Computed values

crystal & symmetry & case & functional & remark & result \\
\hline
BaZnSe2 & P4_2/m & In_Zn defect, 1/8 substitution & r²SCAN & - & net spin moment of the cell 1 μB; largest spin moment on one atom 0.183 μB \\
LaFe2Ga9 & P6/mmm & v_Fe^{0} defect, 24-atom supercell, referenced to the pure elements & r²SCAN & - & formation energy 0.51 eV \\
LuTlS2 (11-20) surface & R-3m & film thickness 3.9 Å & HSE & - & theoretical band gap 3.33 eV \\
Ta3Sn & Pm-3n & V substituting for Ta, 1 in 24 & r²SCAN & - & density of states within about 0.4 eV of the Fermi level 0.947 states/eV per atom \\
Sr4Mg3Al (110) surface & P4/mmm & film thickness 5.7 Å & HSE & doubtful: it includes the strain energy of another functional's geometry & surface energy 0.48 J/m2 \\
BiSF (11-20) surface & P6_3mc & film thickness 4.0 Å & HSE & - & mean distance to the nearest neighbour 2.226 Å; distance between the film's outermost nuclei 2.029 Å; shortest distance between two atoms 2.077 Å \\
Pd6Ge2S & P-62m & - & HSE & - & density of states within about 0.4 eV of the Fermi level 0.309 states/eV per atom \\
Ga5P3As2 (100) surface & C2 & film thickness 17.5 Å & HSE06@PBE & - & electron affinity 3.41 eV \\
moissanite-6H (SiC) & - & Li_Si defect (site 1 of 3), 1/24 substitution & GGA-PBEsol & doubtful & substitution energy 5.34 eV \\
CuPd6AuSn4 & P-3m1 & (10-10) surface, 7.8 Å film & GGA-PBEsol & doubtful & density of states within about 0.2 eV of the Fermi level 0.462 states/eV per atom \\
Pt2GeSn (100) surface & Pmmn & film thickness 7.9 Å & r²SCAN & - & mean distance to the nearest neighbour 2.543 Å; distance between the film's outermost nuclei 6.269 Å; shortest distance between two atoms 2.454 Å \\
La4YGa5 & P4/mmm & - & DFT-LDA & doubtful: it includes the strain energy of another functional's geometry & formation energy -0.56 eV/atom \\